First-principles data

Within r²SCAN, intermetallic MnRh2Al (space group Fm-3m) is found to have a volume per atom of 13.6 Å³/atom.